compound	space group	case	functional	remark	result
bixbyite In$_2$O$_3$	Ia$\bar{3}$, No. 206	zinc atom occupying an indium lattice site, In site, CN = 6 (O), d$_{avg}$ = 2.19 Å, M = 2 μB (q = +1), 1 μB (q = 0)	HISS + one-dimensional multiphonon theory with HSE06 coupling	the same atoms are lower as another defect; the carrier changes its orbital on the way; from an extrapolated curve; other routes probably dominate; such values missed their lab check badly, and real capture can be far faster	direct multiphonon electron capture cross-section at 300 K, charge state +1 4e-18 cm²
outward diffusion of H at the ferromagnetic Ni(111) surface	-	the most weakly bound atom of an adsorbed layer of 14.7 H atoms/nm² (7 per cell), with the others left on the surface, from its most stable site 2.15 to 4.3 Å deep to that up to 2.15 Å deep	rev-vdW-DF2	not checked against measurements	overall activation energy (no ZPE) 0.43 eV; ZPE(TS) − ZPE(IS) 0.06 eV; pre-exponential factor k$_0$ of the rate coefficient at 300 °C 8.1e+12 s⁻¹
aqueous silicon–hydrogen bond oxidation in the SiH(SiH$_3$)$_2$–H cluster model of Si with H$_2$O$_2$ as the oxidizer	-	2 extra explicit H2O, [etchant] = 1 M, multistep oxidation pathway	PBE0-D3(BJ)/SMD//B3LYP-D4	this method missed its lab check; the change with temperature is unreliable	log10(k$_{Eyring}$/s⁻¹) per bond at 80 °C with 1 mol/L etchant -7.8
a-In–Ga–Zn–O with cation ratio In:Ga:Zn = 1:4:1	-	hydroxyl's H at interstitial H (charge +1)	LAK on r2SCAN geometries	such values missed their lab check, which had only other elements; a learned potential made the glass; some sites include a lasting rearrangement of the glass	avg. absolute ²H QCC (C_Q, 32 sites) 0.244 MHz; unsigned quadrupolar coupling C_Q of the ²H nucleus, lowest value among 32 sites 0.138 MHz; ²H nuclear quadrupole coupling constant C_Q (absolute value, maximum over 32 sites) 0.305 MHz; SD (1σ) of abs(C_Q) for ²H over 32 sites 0.050 MHz; ²H NQCC magnitude abs(C_Q), averaged over the 7 sites where its O is bonded to 2 Ga 0.249 MHz; absolute ²H quadrupole coupling constant C_Q, averaged over the 6 sites where the attached O is coordinated by 1 Ga and 1 Zn 0.248 MHz
pristine Si$_{0.5}$Ge$_{0.5}$(100) with buckled dimers in a p(2×2) arrangement	-	N atom (bonded to 2 C and Hf, and to Si of the surface; one of 2 alike) of intact adsorbed Hf(NMe2)4, coverage 0.82 × 10¹⁴ cm⁻²	r2SCAN ΔSCF on r2SCAN+rVV10 geometries	not checked against measurements; one random arrangement of the alloy; a bond of the surface opens	N 1s binding energy minus that of N bonded to 2 C and one Hf in Hf(NMe2)4 gas 1.30 eV; initial-state N 1s binding energy shift (vs. N bound to 2 C and Hf in gaseous TDMAH) 3.00 eV; final-state relaxation part of the N 1s chemical shift relative to N bonded to 2 C and one Hf in an isolated Hf(NMe2)4 molecule -1.70 eV
reaction Ru(acac)2(CO)2* + O* → Ru(acac)(CO)2* + CH3C(O)2CHC(CH3)O* on Ru(10-15)	-	acac: acetylacetonate	harmonic transition-state theory on optB88-vdW//rev-vdW-DF2	the same calculation in rev-vdW-DF2 missed its lab check on barriers; the barrier may be far too high, as the path may not begin at the reactant's lowest pose; DFT didn't follow the whole path	200 °C forward rate constant per site at unit coverages, log10(k/s⁻¹) -3.4; 300 °C forward rate constant per site at unit coverages, log10(k/s⁻¹) -0.5; 400 °C forward rate constant per site at unit coverages, log10(k/s⁻¹) 1.5
amorphous InGaZnO4 with 6.9 OH per nm²	-	loss peak (mostly the O-H stretch of hydrogen-bonded OH bonded to two Zn) in the infrared difference spectrum (after less before, reacting groups only, field normal to the surface, 20 cm-1 line width) of the step O-H* + O-SiH2(NHtBu)* → (O)2SiH2* + tBuNH2 (earlier: SiH2(NHtBu)2 binds at O-H and loses NHtBu as tBuNH2), 1.2 nm² cell	r2SCAN+rVV10	such values missed their lab check in r2SCAN+rVV10; one small patch, and a learned potential made the glass; the product may have lower forms	harmonic vibrational wavenumber ν̃ 3670 cm-1
α-cristobalite SiO$_2$ cut along the (101) plane and hydroxylated to 4.9 Q³ Si–OH groups per nm²	-	etch step (*NH)SiF2(CH3) + H2O(g) → *NH2 + SiF2(CH3)(OH)(g) (H2O breaking the last Si-N back bond), 1.63 nm² surface cell	HSE06-D3(BJ)//r2SCAN+rVV10	not checked against measurements	binding energy of the reactant to the surface (negative if bound) -0.66 eV; reaction energy from separated reactants to separated products -0.16 eV; energy of reaction from infinitely separated reactants to surface-bound products prior to desorption -0.63 eV; E$_{des}$ of the gaseous product 0.47 eV
the gas-phase insertion Ru(CH3)Cp(CO)2 + SiF2 → Ru(SiF2CH3)Cp(CO)2	-	-	ωB97X-D3(BJ)	-	Ru···C distance for the cleaved bond in the product 3.63 Å; Mayer bond order between the formerly bonded Ru and C atoms in the product 0.00; d(Ru–Si) of the new bond in the product 2.32 Å; Ru-Si Mayer BO (bond formed, product) 0.90; d(Si–C) of the new bond in the product 1.86 Å; Si-C Mayer BO (bond formed, product) 1.15
Ru2Al3	I4/mmm	free-standing 0.71 nm thick (001) film, 5 atomic layers, both faces Al-terminated and cut 1.26 Å above the next Ru layer, 300 K, current along [110]	RPBE on rescaled r2SCAN geometries	not checked against measurements	width-normalised Sharvin conductance G$_{Sh}$/W 4.17 G₀/nm; Sharvin conductance per unit area 0.447 ×10¹⁵ S/m²; bulk-normalized ballistic conductance per area 0.892; conductivity ratio σ/σ$_{bulk}$ assuming equal, constant relaxation times 1.18
Ir(111)/Pca2_1-Hf$_{0.5}$Zr$_{0.5}$O$_2$(111)/Ir(111) junction in short circuit	-	6 cation planes thick, ordered alloy, fcc Ir strained to fit the film, abrupt single-domain model, polarization counted from cubic fluorite, with 1/2 N added for each outermost cation at its top interface, polarized away from the top interface	TASK on r2SCAN+rVV10 geometries	not checked against measurements	electric field across the film thickness (negative when opposing the polarisation) -3.9 MV/cm
wurtzite AlN	-	vanadium atom occupying an aluminum lattice site, charge state 0, S = 1, approximately C_3v symmetry	DD-PBE0 on HSE06 geometries	-	net unpaired spin on all aluminum atoms combined 0.06 electrons; net unpaired spin on all nitrogen atoms combined 0.09 electrons; net unpaired spin on all vanadium atoms combined 1.85 electrons